Calculated properties

Compound & Symmetry & Theory & Result \\
\hline
perovskite KMgF3 & Pm-3m & G₀W₀@r2SCAN & minimum direct G0W0 band gap (r2SCAN starting point) 12.75 eV; minimum direct gap minus fundamental gap from G0W0 on top of r2SCAN 0.33 eV \\
Si: silicon with 1 C, 1 P and 1 H added, and 1 Si removed, in charge state +2, structure edbccf & - & our DFT code (PBEsol) & energy relative to the initial configuration -2.35 eV \\
wz-SiC (thickness t = 6 µm, doping N = 1 × 10¹⁶ cm⁻³) & - & VASP (PBE) & V_BR 689 V; electron drift velocity at the onset of breakdown 1.17 10⁷ cm/s; threshold energy for hole-initiated impact ionization 3.66 eV \\
La2TeI2 & R-3m & r2SCAN+rVV10 & density 5.65 g/cm³; energy above the convex hull of competing phases -4 meV per atom; cohesive energy (E_coh) 4.48 eV per atom; DOS at E_F 0.50 per eV per atom \\